{"formula": "CuIn4Pd2(10-11)", "sg": "R-3m, no. 166", "case": "10.9 Å thick film", "xc": "DFT (PBEsol)", "density of states within about 0.2 eV of the Fermi energy [states/eV per atom]": 0.385}
{"formula": "HfPdSi", "sg": "Pnma, no. 62", "case": "point defect Ta_Hf, substituted fraction x = 1/16", "xc": "PET-OMat-S (machine-learned potential)", "ΔE_sub [eV]": 0.9}
{"formula": "SrGeOSe2", "sg": "P212121", "case": "Ca substituting for Sr, 1 in 8", "xc": "r²SCAN+D3(BJ)", "remark": "doubtful: it includes the strain energy of another functional's geometry", "ΔE_sub [eV]": 0.4}
{"formula": "NScTi(100)", "sg": "Pnma, no. 62", "case": "10.6 Å thick film", "xc": "DFT (PBEsol)", "remark": "doubtful: the cells may differ in a second way, such as a distortion that only some of them made, so their differences needn't come from the stated change", "vacuum work function [eV]": 3.4}